Relaxed structures from a DFT study of the reaction Ir(C2H4)2(acac)* → Ir(C2H4)(acac)* + C2H4* on Ir(211) precovered with 1.6 acac per nm²

They can include metastable forms and reference structures, such as a clean host or a free molecule. Learned potentials proposed many of the starting structures, and made any amorphous part.

A slab (C15H21Ir120O6), relaxed in rev-vdW-DF2 with the first 60 atoms held:
162
Lattice="13.643 0 0 -2.7286 13.3674 0 0 0 27.5" pbc="T T F"
Ir 6.822 0 6
Ir -0.273 1.337 6
Ir 6.276 2.674 6
Ir -0.819 4.01 6
Ir 5.73 5.347 6
Ir -1.364 6.684 6
Ir 5.184 8.02 6
Ir -1.91 9.357 6
Ir 4.639 10.694 6
Ir -2.456 12.031 6
Ir 2.183 0.446 6.788
Ir 8.732 1.782 6.788
Ir 1.637 3.119 6.788
Ir 8.186 4.456 6.788
Ir 1.091 5.792 6.788
Ir 7.64 7.129 6.788
Ir 0.546 8.466 6.788
Ir 7.094 9.803 6.788
Ir 0 11.139 6.788
Ir 6.549 12.476 6.788
Ir 11.187 0.891 7.575
Ir 4.093 2.228 7.575
Ir 10.642 3.565 7.575
Ir 3.547 4.901 7.575
Ir 10.096 6.238 7.575
Ir 3.002 7.575 7.575
Ir 9.55 8.912 7.575
Ir 2.456 10.248 7.575
Ir 9.004 11.585 7.575
Ir 1.91 12.922 7.575
Ir 0 0 8.363
Ir 6.549 1.337 8.363
Ir -0.546 2.674 8.363
Ir 6.003 4.01 8.363
Ir -1.091 5.347 8.363
Ir 5.457 6.684 8.363
Ir -1.637 8.02 8.363
Ir 4.912 9.357 8.363
Ir -2.183 10.694 8.363
Ir 4.366 12.031 8.363
Ir 9.004 0.446 9.151
Ir 1.91 1.782 9.151
Ir 8.459 3.119 9.151
Ir 1.364 4.456 9.151
Ir 7.913 5.792 9.151
Ir 0.819 7.129 9.151
Ir 7.367 8.466 9.151
Ir 0.273 9.803 9.151
Ir 6.822 11.139 9.151
Ir -0.273 12.476 9.151
Ir 4.366 0.891 9.938
Ir 10.914 2.228 9.938
Ir 3.82 3.565 9.938
Ir 10.369 4.901 9.938
Ir 3.274 6.238 9.938
Ir 9.823 7.575 9.938
Ir 2.729 8.912 9.938
Ir 9.277 10.248 9.938
Ir 2.183 11.585 9.938
Ir 8.732 12.922 9.938
Ir 6.794 -0.001 10.716
Ir 13.341 1.332 10.713
Ir 6.243 2.669 10.722
Ir 12.801 4.008 10.714
Ir 5.702 5.341 10.718
Ir 12.242 6.677 10.722
Ir 5.158 8.01 10.719
Ir 11.706 9.354 10.717
Ir 4.614 10.689 10.712
Ir 11.153 12.025 10.715
Ir 6.525 12.471 11.447
Ir 2.147 0.438 11.46
Ir 8.698 1.774 11.455
Ir 1.613 3.112 11.456
Ir 8.157 4.453 11.452
Ir 1.049 5.789 11.467
Ir 7.623 7.125 11.452
Ir 0.512 8.459 11.453
Ir 7.07 9.804 11.457
Ir -0.028 11.137 11.454
Ir 11.182 0.887 12.282
Ir 4.106 2.189 12.303
Ir 10.642 3.562 12.265
Ir 3.553 4.898 12.259
Ir 10.099 6.237 12.341
Ir 3.008 7.607 12.296
Ir 9.553 8.915 12.285
Ir 2.458 10.251 12.259
Ir 9 11.601 12.339
Ir 1.917 12.919 12.299
Ir 13.639 0.004 13.116
Ir -0.532 2.675 13.096
Ir 5.988 4.006 13.133
Ir 12.545 5.348 13.138
Ir 5.47 6.676 13.148
Ir 11.993 8.007 13.109
Ir 4.925 9.355 13.126
Ir -2.171 10.697 13.118
Ir 4.365 12.029 13.107
Ir 6.563 1.335 13.15
Ir 7.323 8.463 13.74
Ir 8.969 0.425 13.766
Ir 1.89 1.786 13.786
Ir 8.4 3.119 13.757
Ir 1.336 4.45 13.781
Ir 7.914 5.782 13.769
Ir 0.827 7.14 13.789
Ir 0.231 9.776 13.758
Ir 6.775 11.151 13.781
Ir -0.332 12.49 13.769
Ir 10.875 2.226 14.529
Ir 3.711 3.572 14.504
Ir 3.187 6.186 14.503
Ir 2.099 11.559 14.532
Ir 4.296 0.884 14.561
Ir 10.29 4.844 14.587
Ir 9.784 7.547 14.631
Ir 2.655 8.894 14.581
Ir 9.239 10.254 14.571
Ir 8.639 12.924 14.568
O 10.95 8.46 16.07
H -1.353 10.725 16.212
C 10.431 9.67 16.322
H 5.103 11.488 16.256
C 11.909 2.424 16.36
H 12.628 3.251 16.389
O 8.509 7.494 16.399
O 3.179 9.647 16.381
C 3.017 11.001 16.376
O 11.985 0.014 16.546
C 10.501 2.875 16.535
O 10.319 4.225 16.506
O 4.247 0.543 16.635
C 1.63 11.499 16.592
C 9.008 9.806 16.684
C 12.455 1.166 16.832
H 4.075 12.85 16.777
H 0.918 1.241 16.89
C 8.241 8.611 16.937
H 0.951 10.705 16.927
C 11.421 10.655 16.884
C 4.223 11.764 16.857
H 8.482 2.338 17.002
H 10.964 11.647 16.992
H 6.181 8.968 17.241
H 8.723 10.698 17.248
C 1.359 12.796 17.211
H 9.674 1.047 17.342
C 9.497 2.13 17.373
C 0.084 1.209 17.622
C 7.051 8.651 17.846
H -1.881 10.289 17.87
H 4.421 11.496 17.911
H 0.196 0.302 18.229
H 0.156 2.11 18.244
H 6.837 7.648 18.235
H 9.561 2.485 18.417
H -0.158 12.324 18.632
C 0.828 12.817 18.613
H 7.178 9.373 18.662
H 3.456 0.48 18.974
H 1.481 12.239 19.285
